The 121Sb Mössbauer parameters of trigonal HgAg$_{5}$SbO$_{6}$ (P-31c) was studied in r2SCAN, where its δ$_{IS}$ (Sb, rel. to InSb) equals 7.17 mm/s, its e²qQ for Sb equals 0.29 mm/s, its EFG V$_{zz}$ (Sb) equals -0.65 ×10²¹ V/m² and its EFG asymmetry parameter η at the Sb site equals 0.00.
The 121Sb Mössbauer parameters of tetragonal Ni$_{9}$Sb$_{2}$As (P4/mmm) was studied in r2SCAN, where its δ$_{IS}$ (Sb, rel. to InSb) equals 3.02 mm/s, its e²qQ for Sb equals -0.25 mm/s, its EFG V$_{zz}$ (Sb) equals 0.57 ×10²¹ V/m² and its EFG asymmetry parameter η at the Sb site equals 0.00.
The 121Sb Mössbauer parameters of rhombohedral Zn$_{3}$Rh$_{3}$Sb (R-3m) was studied in r2SCAN, where its δ$_{IS}$ (Sb, rel. to InSb) equals 2.54 mm/s, its e²qQ for Sb equals -3.73 mm/s, its EFG V$_{zz}$ (Sb) equals 8.51 ×10²¹ V/m² and its EFG asymmetry parameter η at the Sb site equals 0.00.
The 121Sb Mössbauer spectrum of La2Pd4Ge3Sb (P-4m2) was studied in r2SCAN, where its δ$_{IS}$ (Sb, rel. to InSb) equals 0.52 mm/s, its e²qQ for Sb equals 7.59 mm/s, its EFG V$_{zz}$ (Sb) equals -17.3 ×10²¹ V/m² and its EFG asymmetry parameter η at the Sb site equals 0.00.